First-principles data

We ran r²SCAN+rVV10 on Rb3Ac3NpS8 in No. 166 and found that its ΔEf is -2.1 eV/atom. When CuZr4Te8 in F-43m is calculated with r²SCAN+rVV10, the 5p orbital population per Te atom (occupied states) is 4.5 and the DOS-weighted average of E − EF over occupied Te 5p states is -3.12 eV. We ran r²SCAN with spin–orbit coupling on NaLaBe2H8 in No. 147 and found that its hole-band spin splitting is 0.00 meV, its valence-band spin-splitting coefficient α is 0.00 eV Å, its conduction-band spin splitting is 0.00 meV and its spin-splitting parameter α of the conduction band is 0.00 eV Å. We ran DFT-r2SCAN on LaNiIrSn2 in No. 129 and found that its interband ε2 at 3 eV is 11 and its interband ε2 at 5 eV is 9.3. When CrPd6Sb in No. 123 is calculated with DFT-r2SCAN, the average QTAIM atomic volume of Cr is 11.1 Å^3, the average QTAIM atomic volume of Pd is 16.0 Å^3 and the average QTAIM atomic volume of Sb is 16.7 Å^3. We ran DFT-r2SCAN on Na2MgSi in No. 194 and found that its Pugh's ductility index (B/G) is 1.22, its longitudinal wave speed cL is 6.11 km/s, its transverse wave speed cT is 3.83 km/s, its average acoustic velocity is 4.22 km/s, its θD is 438 K and its minimum lattice contribution to the thermal conductivity is 0.93 W m-1 K-1. When RbCdIn6 in No. 123 is calculated with DFT-r2SCAN, the 5p orbital population per In atom (occupied states) is 2.1 and the DOS-weighted average of E − EF over occupied In 5p states is -2.81 eV. When ScWIr6 in No. 123 is calculated with DFT-r2SCAN, the shortest Ir–Ir bond length is 2.68 Å, the shortest W–Ir distance is 2.71 Å and the shortest Sc–Ir distance is 2.75 Å.